With ωB97X-D3(BJ), we obtain for gaseous SiH2FI⁻ (doublet, anion of: fluoroiodosilane) a H–Si–I valence angle of 91 degrees.